First-principles data

monoclinic PdPb2Sn2 (P2/c, #13), (100) slab, d_slab = 6.0 Å by PBE -> surface energy per unit area 0.2 J/m2
monoclinic LiCoF4 (P21/c, #14), (010) slab, d_slab = 7.2 Å by PBE+U (remark: not the ground state; doubtful) -> VBM depth below vacuum 8.4 eV